DFT results

formula, symmetry, case, method, remark, result
Cd₂SPo, I4̄2d, -, r2SCAN-L, doubtful: the gap is so narrow that the bands may be inverted, hole mass (harmonic mean over directions) 0.090 m_e
IrIBr2, C2, -, rev-vdW-DF2, -, hole mass (harmonic mean over directions) 1.760 m_e
ZnGeO₃ ilmenite, -, "Rh(Ge) defect, 1/8 substitution", r²SCAN, -, lattice constant a 4.991 Å; lattice constant c 13.84 Å; mean distance from the doped site to its 6 nearest neighbours 1.990 Å; change in volume per atom 0.875 %
V₂WFe, Fm3̄m, "(110) face, 8.3 Å slab", DFT-LDA, -, work function 4.57 eV
Na3B20, P2/m, "C substituting for B (site 2 of 6), 1 in 40", SG4, -, density of states within about 0.4 eV of the Fermi level 0.045 states/eV per atom
LiZrRhSn, F4̄3m, "Ni(Rh) defect, 1/8 substitution", TASK, -, net spin moment of the cell 0.985 μB; largest spin moment on one atom 0.174 μB
Rh3Co4, R-3m, -, GGA-PBEsol, -, volume 12.0 Å³/atom
InGaS₃, P6₁, "P(S) defect (site 2 of 3), 1/18 substitution", GGA-PBEsol, -, net spin moment of the cell 1 μB; largest spin moment on one atom 0.359 μB
Ru₃Co, P6₃/mmc, "(0001) face, 8.3 Å slab", WC, -, work function 5.23 eV
triclinic CaGe₂O₅, -, "Se(O) defect (site 3 of 5), with 3.33% selenium", HSE, -, calculated widest gap near the Fermi level 3.728 eV; calculated gap between filled and empty levels 3.728 eV
Sc₈CN₃S₃, R3̄m, "neutral Nᵢ defect, 30-atom simulation cell", r²SCAN, -, density of states within about 0.4 eV of the Fermi level 0.283 states/eV per atom
SrAgCu, P-6m2, "(11-20) surface, 8.9 Å film", DFT-LDA, -, calculated band gap 0.00 eV